First-principles data

ClF$_2$N$_3$Sr$_6$ (space group P$\bar{3}$m1) by r²SCAN -> EFG V$_{zz}$ (Cl) 2.28 ×10²¹ V/m², Cl quadrupolar asymmetry parameter η$_Q$ 0.00, magnitude of C$_Q$(Cl) 4.50 MHz, maximum chlorine nuclear quadrupole resonance (NQR) frequency 2.25 MHz, EFG V$_{zz}$ (F) -1.12 ×10²¹ V/m², F quadrupolar asymmetry parameter η$_Q$ 0.00